a-AlN, reaction Al-N + CH3OH → Al-OCH3 + H-N of one molecule with one Al-N bond, one representative bond of length 1.92 Å between the attacked Al (bound to 4 N) and the departing N (bound to 4 Al, at 102°, 106° and 124° to the bond) / rev-vdW-DF2 on r2SCAN+rVV10 geometries (remark: the same calculation in r2SCAN+rVV10 missed its lab check on reaction energies; a learned potential made the glass; other bonds change too; the search is unsure in glasses with a metal; the molecule falls apart with no barrier; the attacked bond doesn't fully break) / reaction energy (from the free gas and the empty glass, negative if favourable): 4.93 eV